## α-cristobalite SiO2(101) with 4.9 single silanols per nm², reaction O-W(NtBu)2(NMe2)* + OH → O-W(NtBu)2(OH)* + NMe2 (ligand's substitution by a radical; following O-H* + W(NtBu)2(NMe2)2 → O-W(NtBu)2(NMe2)* + HNMe2; the grafted W is bonded to one O of the surface), 1.63 nm² cell
ωB97M-V//r²SCAN+rVV10 results
remark: not checked against measurements; depends on whether the radical takes a hydrogen bond
TS energy vs. separated reactants: -1.32 eV
reverse barrier height with respect to the products in their adsorbed state: 0.28 eV